[DFT-r2SCAN] discandium trisulfide in Fddd, no. 70, nickel-on-scandium substitution (site 2 of 2), 1 out of 16: substitution energy = 6.0 eV
[r2SCAN+D3(BJ)] 1T-vanadium(IV) sulfide in P-3m1, no. 164, carbon-on-sulfur substitution, 1 out of 18: substitution energy = 3.4 eV
[DFT-r2SCAN] AgIn3As2S2 in P-4m2, Se substituting for As, 1 in 8: substitution energy = 0.1 eV
[DFT-r2SCAN] Cu2ZnSiS2Te2 in C2, no. 5, antimony-on-tellurium substitution, 1 out of 8: substitution energy = 1.0 eV
[DFT-HSE06] nickel monosilicide in Pmmn, no. 59, bismuth-on-silicon substitution, 1 out of 16: substitution energy = 3.5 eV
[DFT-r2SCAN] Pt2Al intermetallic in Pnma, no. 62, zinc-on-aluminum substitution, 1 out of 8: substitution energy = 1.3 eV
[DFT-HSE06] dihafnium silicide in I4/mcm, no. 140, lead-on-hafnium substitution, 1 out of 16 (remark: doubtful: it includes the strain energy of another functional's geometry): substitution energy = 2.5 eV
[AM05] Ca2Rh3Ni intermetallic in R-3m, no. 166, cobalt-on-nickel substitution, 1 out of 4 (remark: doubtful: it includes the strain energy of another functional's geometry): substitution energy = 0.6 eV
[r2SCAN+D3(BJ)-ATM] Ga2Al2N3As in P1, no. 1, sulfur-on-arsenic substitution (next to 1 Al and 3 Ga), 1 out of 4 (remark: doubtful: it includes the strain energy of another functional's geometry): substitution energy = -1.1 eV
[PET-OMat-S (machine-learned potential)] MoReS3Te in Pm, no. 6, bismuth-on-molybdenum substitution (3-fold site), 1 out of 4 (remark: doubtful: it includes the strain energy of another functional's geometry): substitution energy = 4.3 eV
[r2SCAN+SOC] Ti2W intermetallic in P-3m1, no. 164, niobium-on-titanium substitution, 1 out of 36: substitution energy = -0.1 eV
[DFT-PBEsol] HfPt2S3Se3 in P3m1, no. 156, bismuth-on-selenium substitution (site 2 of 3), 1 out of 12 (remark: doubtful: it includes the strain energy of another functional's geometry): substitution energy = 2.4 eV
[r2SCAN+rVV10] francium sodium aluminum chloride (Fr2NaAlCl6) in Fm-3m, no. 225, lead-on-sodium substitution, 1 out of 4: substitution energy = 4.3 eV
[PET-OMAD-S+D3(BJ) (machine-learned potential)] SC16 gallium monoarsenide in Pa-3, no. 205, bismuth-on-gallium substitution, 1 out of 16: substitution energy = 1.0 eV
[DFT-HSE06] zirconium tantalum aluminum carbide (Zr3Ta2AlC2) in P3m1, no. 156, gallium-on-aluminum substitution, 1 out of 4: substitution energy = -0.1 eV
[DFT-PBEsol] Pb7S2Te5 in P-1, no. 2, aluminum-on-lead substitution (next to 6 Te), 1 out of 14: substitution energy = 0.5 eV
[DFT-HSE06] ordered Sc0.125Ga0.625Al0.25N in Cm, no. 8, iron-on-gallium substitution (site 5 of 5), 1 out of 10: substitution energy = 1.1 eV
[DFT (LDA)] HfSTe in P-3m1, I substituting for Te, 1 in 8 (remark: doubtful: it includes the strain energy of another functional's geometry): substitution energy = -0.6 eV
[DFT-PBEsol] InNiSn intermetallic in F-43m, no. 216, cobalt-on-nickel substitution, 1 out of 8: substitution energy = 0.5 eV
[DFT-HSE06] AuAg2Sn intermetallic in P4/mmm, no. 123, magnesium-on-silver substitution, 1 out of 16 (remark: doubtful: it includes the strain energy of another functional's geometry): substitution energy = -0.8 eV
[DFT (LDA)] bismuth gallium oxide (Bi3GaO6) in P21/c, no. 14, nitrogen-on-oxygen substitution (site 2 of 3), 1 out of 24 (remark: doubtful: it includes the strain energy of another functional's geometry): substitution energy = 4.3 eV
[DFT-HSE06] Cu2CdGeS3Se in Cm, Ag substituting for Cd, 1 in 4 (remark: doubtful: it includes the strain energy of another functional's geometry): substitution energy = 1.6 eV
[DFT-r2SCAN] fluorite-type AuIn2, germanium-on-gold substitution, 1 out of 8 (remark: doubtful): substitution energy = 1.3 eV
[DFT-r2SCAN] wolframite indium orthotantalate, yttrium-on-indium substitution, 1 out of 4: substitution energy = -5.3 eV
[PET-OMat-S (machine-learned potential)] yttrium scandium boride (YScB4) in P6/mmm, no. 191, hafnium-on-yttrium substitution, 1 out of 9: substitution energy = -1.1 eV
[PET-OMat-S (machine-learned potential)] Cd4Hg3S5Se2 in Cm, As substituting for S (site 4 of 5), 1 in 15: substitution energy = 1.2 eV
[rVV10] Hf2PSe2 in R-3m, no. 166, molybdenum-on-hafnium substitution, 1 out of 14 (remark: doubtful): substitution energy = 2.3 eV
[DFT-r2SCAN] Hf4IrPd intermetallic in P4/mcc, no. 124, gold-on-palladium substitution, 1 out of 4: substitution energy = 0.3 eV
[DFT-r2SCAN] Mg3La4Y intermetallic in P4/mmm, no. 123, barium-on-lanthanum substitution (13-fold site), 1 out of 16: substitution energy = 0.6 eV
[DFT-HSE06] Fr2NaAsBr6 in Fm-3m, no. 225, phosphorus-on-arsenic substitution, 1 out of 4 (remark: doubtful: it includes the strain energy of another functional's geometry): substitution energy = 1.0 eV
[PET-OMat-S (machine-learned potential)] strontium zinc fluoride (SrZnF5) in C2/c, no. 15, lanthanum-on-strontium substitution, 1 out of 4: substitution energy = -4.9 eV
[DFT-HSE06] zinc aluminate spinel in Fd-3m, no. 227, calcium-on-zinc substitution, 1 out of 8 (remark: doubtful: it includes the strain energy of another functional's geometry): substitution energy = -1.8 eV